Crystal  Space group  System  Functional  Formation energy [eV]
Sc4BiSb2  I-42d  neutral Sc interstitial, 28-atom cell, from the pure elements  PET-OMAD-S (machine-learned potential)  2.59